First-principles data

Formula & Symmetry & Method & Shortest La–Ru bond length [Å] & Shortest Ru–In bond length [Å] \\
\hline
InRuLa$_3$ & P2$_1$/m, no. 11 & r2SCAN & 2.51 & 2.87 \\